First-principles data

Crystal & Case & Functional & Density of states within about 0.4 eV of the Fermi energy [states/eV per atom] & Near-E$_F$ spin polarization [%] & Total spin moment per cell [μ_B] & Largest atomic spin magnetic moment [μ_B] \\
\hline
eta-carbide-type Ti$_4$Cu$_2$O & copper-site tantalum ($\mathrm{Ta_{Cu}}$), 1 of 8 replaced & DFT-HSE06 & 0.355 & -1.98 & 7.209 & 0.567 \\